thortveitite (Sc₂Si₂O₇), (110)-oriented surface, 10.1 Å film by DFT-PBEsol → EA 3.0 eV